HSE run on interstitial H near the interface of amorphous Al2O3 on amorphous In3GaZn2O8, 0.5 Å into the amorphous In3GaZn2O8 from interface 1, bonded to 1 O at charge +1, bonded to 1 In + 1 Zn at charge -1 (remark: one site in one model; a metastable level; the glass itself may hold the carrier; this method missed its lab check) finished: transition level above valence band of amorphous In3GaZn2O8 (0/-1) = 1.45 eV, transition level below conduction band of amorphous In3GaZn2O8 (0/-1) = 0.82 eV, transition level above valence band of amorphous Al2O3 (0/-1) = 1.27 eV, transition level below conduction band of amorphous Al2O3 (0/-1) = 4.16 eV
TASK run on interstitial H near the a-HfO₂/a-In₃GaZn₂O₈ interface, site in a-In₃GaZn₂O₈ at 3.0 Å from interface no. 1, bound to 1 O in the +1 state and to 1 Ga plus 1 In in the -1 state (remark: one site in one model; one charge is only metastable; the glass itself may hold the carrier; the same calculation in HSE06 missed its lab check) finished: transition level above valence band of amorphous In3GaZn2O8 (+1/-1) = 2.28 eV